Simulation summary

MACE-MPA-0+D3(BJ) (machine-learned potential) predicts that ordered ScSi0.5Ge0.5Se3 (R3) (-1.5% biaxial strain in the (0001) plane) (remark: without LO-TO splitting) has a highest optical phonon frequency at Γ of 448 cm-1.